{"compound": "MoNb8C9", "space_group": "P-31m, no. 162", "method": "r²SCAN", "energy of formation [eV/atom]": -0.55}
{"compound": "BiPb2In", "space_group": "P4/mmm, no. 123", "method": "r2SCAN+rVV10", "energy of formation [eV/atom]": 0.03}